r2SCAN+rVV10 gives MoSb2O6 [Fmm2] a mass density of 5.75 g/cm³, a ΔE vs. competing phases of 10 meV atom⁻¹ and a cohesive energy of 4.95 eV atom⁻¹.
r²SCAN gives RbMnGaF6 [Pnma] a formation energy of -3.00 eV atom⁻¹.
HSE predicts that monoclinic GdB2O4(OH) [P21] has a calculated Eg^dir of 6.82 eV and a calculated energy gap including spin-orbit interaction of 6.65 eV.
r²SCAN predicts that rhombohedral Ti2Mn3Ge [R-3m] has an average volume per atom of 14.2 Å³/atom.